Calculated properties

crystal & space group & functional & N(E) within ~0.4 eV of E_F [states/eV per atom] & modulus of rigidity (Hill average) [GPa] & Young's modulus E in the Hill approximation [GPa] & alloy formation enthalpy from the Amm2 parent compounds Sc2CoAs and Sc2CoP [meV atom⁻¹] & ν_VRH & polycrystalline longitudinal sound velocity [km s⁻¹] \\
\hline
As1 Co3 P2 Sc6 & C2, no. 5 & r²SCAN & 0.660 & 61.73 & 156.8 & 2.464 & 0.270 & 6.375 \\